First-principles data

Formula; Case; Theory; Remark; Shortest center-to-ligand P-Cl distance [angstrom]; max. central atom-ligand distance d(P-Cl) [angstrom]; Phosphorus–nitrogen distance [angstrom]; Cl–P–Cl angle [°]; Smallest ∠(Cl–P–N) [°]; Largest Cl–P–N bond angle [°]
gaseous PCl2(NiPr2)⁺; doublet, cation of: dichloro(diisopropylamino)phosphine; ωB97X-D3(BJ); the ion is at best metastable; 1.977; 1.989; 1.638; 106; 109; 111